At the r2SCAN+rVV10 level, RbAlSiO4 (P63) shows a bulk modulus B<sub>0</sub> of 69 GPa.
At the DFT (r2SCAN) level, Al<sub>4</sub>Ni<sub>4</sub>GeSi (P3m1) shows a theoretical density of 5.59 g cm⁻³, an E<sub>compound</sub> − E<sub>competing</sub> phases of 14 meV atom⁻¹, an E<sub>coh</sub> per atom of 4.71 eV atom⁻¹ and a density of states at the Fermi level of 0.19 per eV per atom.
According to hybrid DFT (HSE06), Ti<sub>2</sub>Sc<sub>2</sub>O<sub>5</sub>Se<sub>2</sub> (I4/mmm) has a volume per atom of 15.8 Å3/atom.
According to DFT (r2SCAN), LiGe<sub>2</sub>BN<sub>4</sub> (Pc) has a volume per atom of 9.2 Å3/atom.